First-principles data

one absorbed water molecule (undissociated or split into a hydroxyl pair) in amorphous InGaZnO₄ at a reduced mass density of 5.24 g/cm³, at a site beside a void where it rests at charge 0 as two hydroxyls, with O bonded to Zn at 2.11 Å, In at 2.19 Å, Zn at 2.23 Å, and O bonded to Zn at 1.95 Å, Zn at 1.95 Å by DD-PBE0 (remark: a learned potential made the glass; not checked against measurements, and a related check on crystals missed; one site in one model) => ΔE(molecule → 2 OH) -0.23 eV